Formula; Space group; Case; Functional; Result
GaBP2; P-4m2; -3% biaxial strain in the (001) plane, other dimensions held; GGA-PBEsol; "average nearest-neighbour interatomic distance 2.058 Å; shortest B nearest-neighbour distance 1.992 Å; longest B–neighbour distance in the first coordination sphere 1.992 Å"
GeSi3C3Sn; Pm; -2.4% biaxial strain in the (010) plane, other dimensions held; LDA; "average nearest-neighbour interatomic distance 1.937 Å; shortest Ge nearest-neighbour distance 2.237 Å; longest Ge–neighbour distance in the first coordination sphere 2.266 Å"
cubic Tl2DyCuCl6; Fm-3m, no. 225; in the Cs2DyCuCl6 lattice; GGA-PBEsol; "average nearest-neighbour interatomic distance 2.730 Å; average of the 12 shortest interatomic distances from the Tl site 3.627 Å"
MgPtO2; R-3m; on the lattice of MgNiO2; GGA-PBE; "average nearest-neighbour interatomic distance 2.060 Å; average of the 6 shortest interatomic distances from the Pt site 2.244 Å"
trigonal Ga4SeS3; P3m1, no. 156; +3.6% biaxial (0001) strain at constant perpendicular cell length; PBE+D3(BJ); "average nearest-neighbour interatomic distance 2.424 Å; shortest S nearest-neighbour distance 2.406 Å; longest S–neighbour distance in the first coordination sphere 2.409 Å"
WCr3O12; Pm; +3.6% biaxial strain in the (001) plane, other dimensions held; rev-vdW-DF2; "average nearest-neighbour interatomic distance 1.697 Å; shortest Cr nearest-neighbour distance 1.576 Å; longest Cr–neighbour distance in the first coordination sphere 1.589 Å"
tetragonal PbCo2ZrO6; P4/mmm, no. 123; in the BaCo2ZrO6 lattice; GGA-PBEsol; "average nearest-neighbour interatomic distance 2.006 Å; average of the 20 shortest interatomic distances from the Pb site 2.990 Å"
brannerite-type zinc metavanadate; -; -3.6% strain along [010], no Poisson relaxation; r²SCAN; "average nearest-neighbour interatomic distance 1.735 Å; shortest V nearest-neighbour distance 1.674 Å; longest V–neighbour distance in the first coordination sphere 1.807 Å"
rhombohedral YGaN2; R-3m, no. 166; in the ScGaN2 lattice; GGA-PBEsol; "average nearest-neighbour interatomic distance 2.142 Å; average of the 6 shortest interatomic distances from the Y site 2.254 Å"
Tl2Na3Ag3Se4; Cm; on the lattice of K2Na3Ag3Se4; GGA-PBE; "average nearest-neighbour interatomic distance 2.772 Å; average of the 11 shortest interatomic distances from the Tl site 3.680 Å"
B1 lanthanum bismuthide; -; in the LaSb lattice; GGA-PBE; "average nearest-neighbour interatomic distance 3.273 Å; average of the 6 shortest interatomic distances from the Bi site 3.273 Å"
monoclinic Sn3GeSi2N8; Pm, no. 6; +2% biaxial (100) strain at constant perpendicular cell length; GGA-PBE; "average nearest-neighbour interatomic distance 1.871 Å; shortest N nearest-neighbour distance 1.746 Å; longest N–neighbour distance in the first coordination sphere 2.097 Å"
tetragonal PtIr3Si4; P4mm, no. 99; in the PtNi3Si4 lattice; GGA-PBE; "average nearest-neighbour interatomic distance 2.303 Å; average of the 10 shortest interatomic distances from the Ir site 2.590 Å"
trigonal CdZnSeTe; P3m1, no. 156; +2.4% strain along [11-20], no Poisson relaxation; GGA-PBEsol; "average nearest-neighbour interatomic distance 2.598 Å; shortest Zn nearest-neighbour distance 2.559 Å; longest Zn–neighbour distance in the first coordination sphere 2.640 Å"
SnO; -; sheet, -1% uniaxial strain along a shortest lattice vector; r²SCAN; "average nearest-neighbour interatomic distance 2.220 Å; distance between the outermost atomic planes 2.354 Å; shortest Sn nearest-neighbour distance 2.220 Å; longest Sn–neighbour distance in the first coordination sphere 2.231 Å; resulting in-plane strain in the transverse direction 0.986 %"
monoclinic HZO; Pc, no. 7; +2% biaxial (010) strain at constant perpendicular cell length; GGA-PBEsol; "average nearest-neighbour interatomic distance 2.080 Å; shortest Hf nearest-neighbour distance 2.049 Å; longest Hf–neighbour distance in the first coordination sphere 2.275 Å"